DFT results

crystal & system & functional & remark & result \\
\hline
bare monoclinic ZrO2(-111) & Si atom (bonded to 2 H and I, and to O of the surface) of intact adsorbed SiH2I2, coverage 0.75 per nm² & HSE06 ΔSCF on r2SCAN+rVV10 geometries & its lab check passed, but had no case like this; partly dissociated, with a bond stretched by over 18%; at best metastable, as a reacted form is lower & core-level Si 2p3/2 binding energy (from the vacuum level of the adsorbate-free surface, calibrated to one measured line) 106.86 eV \\
palladium diffusion along the CSL heterointerface of Rh(111) and Al-terminated α-phase Al2O3(0001) & commensurate 3:1 interface supercell, rotated 30°, Al2O3 strained -2.2%/-2.2% & DFT (PBEsol) & the same calculation in r2SCAN missed its lab check; an idealized interface; the cell's two interfaces act on each other across the thin layer & migration barrier of the pair of substitutional Pd and a vacancy on Rh sites (along [-101]) 1.76 eV; migration barrier of the pair of substitutional Pd and a vacancy on Rh sites (along [1-21]) 1.76 eV \\
SiMe3Cl adsorbed on fluorinated MgO(111), with 13.1 bridging F per nm² & not dissociated, surface concentration 1.09E14 cm-2 & RPBE-D3//r2SCAN+rVV10 & not checked against measurements & adsorption energy (negative if bound) -0.39 eV \\
amorphous In-Zn oxide (In:Zn = 2:1) & H atom (of a hydroxyl; nearest O at 0.992 and 1.74 Å; its O has In at 2.14 Å (which has 5 O), In at 2.24 Å (6 O)) at two interstitial H from a split H2 (charge 0; as one H on metal and a hydroxyl; the metals nearest to either H are Zn at 1.6 Å, Zn at 1.7 Å, In at 2.6 Å, Zn at 2.6 Å and In at 2.6 Å) & HSE06 on r2SCAN geometries & such values missed their lab check, which had only other elements; a learned potential made the glass & quadrupole coupling C_Q of ²H 0.214 MHz; field-gradient asymmetry η 0.06 \\